Calculated properties

* Be3CdSe2Te2 (space group C2): HISS (remark: doubtful: it includes the strain energy of another functional's geometry) formation energy referenced to the I-42d phases of Be2SeTe and Cd2SeTe 49.70 meV atom⁻¹